DFT results

RaSrSiS4 (P21/m) was studied in r2SCAN+rVV10 shifted to the HSE06 gap, where its refractive index at long wavelengths equals 2.14, its electronic permittivity equals 4.59, its refractive index at 589 nm equals 2.21, its birefringence at long wavelengths equals 0.042, its birefringence at 589 nm equals 0.046 and its Abbe number equals 24. Ca2PdPtZn (No. 44) was studied in r²SCAN, where its nearest neighbours (Pt–Zn) equals 2.56 Å, its nearest neighbours (Pd–Zn) equals 2.59 Å and its nearest neighbours (Ca–Pd) equals 3.01 Å. Within r²SCAN, Y2TiPd9 (P4/mmm) is found to have a states at the Fermi level per eV per atom of its element (Y 4d) of 0.34, a states at the Fermi level per eV per atom of its element (Ti 3d) of 0.82 and a states at the Fermi level per eV per atom of its element (Pd 4d) of 0.11. Tm2GeAt2 (No. 164) was studied in r2SCAN+rVV10, where its nearest neighbours (Tm–Ge) equals 2.84 Å and its nearest neighbours (Tm–At) equals 3.20 Å. C10H12La2O16 (No. 14) was studied in HSE06, where its calculated band gap equals 5.53 eV. Ti6AgBi (No. 38) was studied in r²SCAN, where its volume equals 18.1 Å³ per atom. PbP7 (No. 14) was studied in r²SCAN, where its bulk modulus equals 34 GPa. Mg4CuZn (No. 97) was studied in r²SCAN, where its energy of formation equals -0.09 eV per atom. Rb3CrNp3Se8 (No. 166) was studied in r2SCAN+rVV10, where its sizes of spin moments (with spin-orbit coupling, Cr) equals 3.21 μB, its sizes of spin moments (with spin-orbit coupling, Np) equals 3.34 μB and its net spin moment (with spin-orbit coupling) equals 13.61 μB per formula unit. K2Mg2PoO6 (No. 12) was studied in r2SCAN + spin-orbit coupling, where its valence spin splitting equals 0.00 meV, its valence spin splitting coefficient α equals 0.00 eV Å, its conduction spin splitting equals 0.00 meV and its conduction spin splitting coefficient α equals 0.00 eV Å. Within r²SCAN, NaAlSeS (No. 24) is found to have an energy above hull of 7 meV/atom, a cohesive energy of 3.86 eV/atom and a density of 2.76 g/cm³. CaAuF6 (No. 2) was studied in r²SCAN, where its mean Bader basin volume (Ca) equals 11.9 Å³, its mean Bader basin volume (Au) equals 13.2 Å³ and its mean Bader basin volume (F) equals 14.5 Å³. Sc4Rh7Sn6 (No. 229) was studied in r²SCAN, where its wavelength (dip in reflectance) equals 440 nm and its reflectance (dip in reflectance) equals 44 %. YIn3Se6 (P21/m) was studied in r2SCAN+rVV10, where its electrons per atom (filled shells, Y 4d) equals 1.8, its electrons per atom (filled shells, In 5s) equals 1.0, its band centre from the valence band top (filled shells, In 5s) equals -5.95 eV, its electrons per atom (filled shells, In 5p) equals 1.6, its electrons per atom (filled shells, Se 4p) equals 4.6 and its band centre from the valence band top (filled shells, Se 4p) equals -2.40 eV. Within r2SCAN+rVV10, Pb2O(OH)I (C2/m) is found to have a hydrostatic bulk modulus of 12.3 GPa. Within r2SCAN+rVV10, RbOsOCl4 (C2/m) is found to have a mean Bader basin volume (Rb) of 25.1 Å³, a mean Bader basin volume (Os) of 12.2 Å³, a mean Bader basin volume (O) of 12.4 Å³ and a mean Bader basin volume (Cl) of 27.7 Å³.